First-principles data

chalcopyrite AgAlSe2 in I-42d / DFT-PBE / density 4.810 g/cm³ / mean distance to the nearest neighbour 2.488 Å / lattice constant a 6.029 Å / lattice constant c 11.12 Å / mean distance from the Al site to its 4 nearest neighbours 2.425 Å [measured: density 5.07 g/cm³ (chalcopyrite, X-ray), a = 5.95, c = 10.75 Å (chalcopyrite)]